Computed values

Crystal  Symmetry  Case  Functional  Calculated Eg [eV]  experimental value
O8Se3Te  Ama2, No. 40  -2% uniaxial deformation along [010]  HSE06+D3(BJ)  4.63  -
Pb2S3Zn  C2/m, No. 12  -  r2SCANh  1.25  -
cubic double perovskite AlO6Sr2Ta  -  at a pressure of 10 GPa  HLE17  3.94  -
antifluorite CMg2  -  -  r2SCAN+D4  1.11  -
KAg2PO4  I-42m  -  DFT-PBEsol  0.70  -
CaCdNaP  F-43m, No. 216  -  HSEsol  0.16  -
AsIr2SbSe2  P21, No. 4  -  DFT-HSE06  1.75  -
CaCuNiSi  P63mc, No. 186  -  DFT-PBEsol  0.00  -
S2Se3TeZn6  P1, No. 1  -0.75% uniaxial deformation along [001]  DD-RSH-CAM  2.97  -
Zr5V  C2/m  -  DFT-r2SCAN  0.00  -
Al3CoNiRu  P4mm, No. 99  +2% biaxial strain in (001), no Poisson relaxation  DFT-HSE06  0.00  -
MgZr2  I4/mmm, No. 139  -  LDA+SOC  0.00  -
CdSe7Zn6  R3m, No. 160  -  DFT-HSE06  2.03  -
In4BiSb2Se  I-42m  -  DFT (LDA)  0.00  -
ferroelectric LiNbO3  R3c  +2% biaxial strain in the (0001) plane, other dimensions held  GLLB-SC  6.04  unstrained LiNbO3 (trigonal, R3c): band gap = 4.0 eV
AsB2N  P-4m2, No. 115  (001) biaxial strain, ε = +1.5%  LDA (VWN)  0.00  -